With PET-OMAD-S (machine-learned potential), we obtain for BiScH6 (space group Fm-3m) a lowest optical phonon at the zone centre (negative if imaginary) of -144.1 cm⁻¹.